First-principles data

Ga<sub>4</sub>Ir<sub>4</sub>Sr<sub>3</sub> in #121; HSE06; N(E) within ~0.4 eV of E<sub>F</sub>: 0.457 states/eV per atom
ordered PtS<sub>0.5</sub>Se<sub>0.5</sub>Te in #164; LDA; N(E) within ~0.4 eV of E<sub>F</sub>: 0.407 states/eV per atom
niobium(IV) selenide (NbSe<sub>2</sub>) in #194, antimony dopant on a selenium site (site 2 of 2), 1 out of 32; BEEF-vdW; N(E) within ~0.4 eV of E<sub>F</sub>: 0.649 states/eV per atom
Rh<sub>4</sub>TiLa<sub>2</sub>Si<sub>3</sub> in #21, aluminum dopant on a silicon site (5-fold site), 1 out of 9; r²SCAN; N(E) within ~0.4 eV of E<sub>F</sub>: 0.651 states/eV per atom
InIr<sub>2</sub>Sc in #123; HSEsol; N(E) within ~0.4 eV of E<sub>F</sub>: 0.143 states/eV per atom
WNb<sub>2</sub>TiC<sub>2</sub> in #6; rev-vdW-DF2; N(E) within ~0.4 eV of E<sub>F</sub>: 0.537 states/eV per atom
Ni<sub>5</sub>Ir<sub>2</sub>Mn<sub>2</sub> in #12; PBEsol; N(E) within ~0.4 eV of E<sub>F</sub>: 1.318 states/eV per atom; near-E<sub>F</sub> spin polarization: 20.65 %; largest local magnetic moment (spin contribution): 2.630 μB
GaCr<sub>4</sub>Nb in #216; LDA; N(E) within ~0.4 eV of E<sub>F</sub>: 0.664 states/eV per atom
Si<sub>5</sub>C<sub>7</sub> in #25, neutral silicon on the carbon site (site 6 of 7), 48-atom host supercell; r²SCAN; N(E) within ~0.4 eV of E<sub>F</sub>: 0.108 states/eV per atom
Al<sub>3</sub>Cu<sub>2</sub>Pt<sub>3</sub> in #99; HSE06; N(E) within ~0.4 eV of E<sub>F</sub>: 0.283 states/eV per atom
Ta<sub>7</sub>GeCo<sub>4</sub> in #71, closely spaced dopants; r²SCAN (remark: doubtful: the average over energy may be far from the value at the Fermi level itself, and can even change the other way); N(E) within ~0.4 eV of E<sub>F</sub>: 0.818 states/eV per atom
Mo<sub>2</sub>TiSi<sub>2</sub>C<sub>5</sub> in #160; MS0; N(E) within ~0.4 eV of E<sub>F</sub>: 0.365 states/eV per atom